DFT results

With B2GP-PLYP-D3(BJ)//ωB97X-D3(BJ), we obtain for the gas-phase dissociative ionization e⁻ + SiCpF → SiF⁺ + Cp + 2 e⁻ (remark: not checked against measurements) a thermodynamic threshold energy at 0 K of 10.64 eV. Calculations on the reaction TiF2Cl2(g) + e⁻ → TiFCl2⁻(g) + F(g) with ωB97M-V//ωB97X-D3(BJ) (remark: not checked against measurements; unsure, as CCSD(T) disagrees) yield a thermodynamic threshold energy at 0 K of 3.49 eV.